formula  symmetry  case  functional  remark  E_surf [J/m^2]  observed
L12 Zr3Al(111) slab  -  10.1 Å film  DFT (PBE)  -  1.70  -
monoclinic LuGaO3(001) slab  C2/m  6.0 Å film  DFT (r2SCAN)  -  1.55  -
orthorhombic CdZnSb4(110) slab  F222  6.9 Å film  PET-OMat-S (machine-learned potential)  -  0.37  -
hexagonal AgMg3(0001) slab  P63/mmc  7.3 Å film  EAM (force field)  -  0.50  -
orthorhombic NbW(010) slab  Cmme  9.2 Å film  DFT (PBEsol)  doubtful: it includes the strain energy of another functional's geometry  2.98  -
NbAs  I41md  (110) surface, 8.5 Å film  PET-MAD-S 1.6+D3(BJ) (machine-learned potential)  -  2.36  -
tetragonal TiHfCN(110) slab  P4/mmm  8.9 Å film  PET-OMat-S (machine-learned potential)  -  1.31  -
monoclinic Ta2As3P(010) slab  Cm  8.3 Å film  MACE-MPA-0+D3(BJ) (machine-learned potential)  -  2.19  -
orthorhombic WCr2Si6(001) slab  C222  6.4 Å film  MACE-MPA-0 (machine-learned potential)  -  1.77  -
tetragonal Cr3MnGaAl(110) slab  P4mm  6.1 Å film  PET-OMat-S (machine-learned potential)  -  2.00  -
MgZnO2  P3m1  (11-20) surface, 9.8 Å film  DFT (PBEsol)  -  1.25  -
AlN  Fm-3m  (001) surface, 12.2 Å film  DFT (PBEsol)  -  1.55  -
Fe2SeTe  P-6m2  (11-20) surface, 6.0 Å film  PET-OMat-S (machine-learned potential)  -  0.34  -
In2CO  P3m1  (11-20) surface, 3.7 Å film  DFT (PBEsol)  doubtful: it includes the strain energy of another functional's geometry  0.90  -
NbW2Mo3  Cmm2  (010) surface, 6.8 Å film  DFT (r2SCAN)  doubtful: it includes the strain energy of another functional's geometry  3.17  -
rhombohedral CoAuSi4(11-20) slab  R-3m  5.9 Å film  PET-OMat-S (machine-learned potential)  -  1.01  -
δ-TiN(110) slab  -  4.5 Å film  DFT (PBE)  doubtful: it includes the strain energy of another functional's geometry  2.85  -
trigonal HfNb2Zr3C3N3(10-10) slab  P31m  4.8 Å film  DFT (PBE)  -  2.74  -
rhombohedral WMo6(11-20) slab  R-3  5.9 Å film  SevenNet-0 (machine-learned potential)  -  2.81  -
ZrSiO4  I-4m2  (100) surface, 5.6 Å film  PET-OMat-S (machine-learned potential)  -  0.59  -
HfSiTe  P4/nmm  (100) surface, 3.7 Å film  RPBE  doubtful: it includes the strain energy of another functional's geometry  1.17  -
monoclinic IrPtSi2(010) slab  P21/m  5.4 Å film  PET-MAD-S 1.6 (machine-learned potential)  -  1.96  -
Al2CS  R-3m  (11-20) surface, 9.6 Å film  DFT (PBEsol)  doubtful: it includes the strain energy of another functional's geometry  1.68  -
D023 ZrAl3(100) slab  -  4.0 Å film  DFT (r2SCAN)  -  1.80  -
hexagonal TiCrP(10-10) slab  P-62m  5.5 Å film  DFT (PBEsol)  doubtful  2.83  -
tetragonal SnO2(110) slab  I-42d  6.2 Å film  SevenNet-0 (machine-learned potential)  -  0.35  -
Fe  Fm-3m  (001) surface, 11.9 Å film  DFT (PBE)  doubtful: it includes the strain energy of another functional's geometry  3.39  Fe (Im-3m): mean surface energy = 2.1 J/m² (generally measured just below the melting point)
ThCr2Si2-type BaPd2As2(100) slab  -  9.0 Å film  PET-OMat-S (machine-learned potential)  -  0.51  -
tetragonal RhCuAl2(110) slab  P4/mmm  8.4 Å film  rVV10  doubtful: it includes the strain energy of another functional's geometry  1.44  -
tetragonal LaIrGe3(100) slab  I4mm  8.9 Å film  rev-vdW-DF2  doubtful: it includes the strain energy of another functional's geometry  1.11  -
zinc-blende GaN(110) slab  F-43m  8.0 Å film  DFT-LDA  doubtful: it includes the strain energy of another functional's geometry  2.20  -
alpha-quartz SiO2(0001) slab  P3221  5.5 Å film  PET-OMat-S (machine-learned potential)  -  2.23  SiO2 (quartz, P3121): mean surface energy = 0.78 J/m² (powder)